DFT results

With scalar-relativistic CCSD(T), we obtain for an isolated O⁰–Sn⁰ atom pair (energies in the center-of-mass system, collision at zero impact parameter, lowest state found) (remark: not checked against measurements) a distance of closest approach (at 1000 eV) of 0.4675 Å and a distance of closest approach (at 3000 eV) of 0.3015 Å.